1. Li4PoTe in P4/mmm: WC (remark: doubtful: it includes the strain energy of another functional's geometry) energy of mixing from Li2Po and Li2Te in the Fm-3m structure 2.088 meV/atom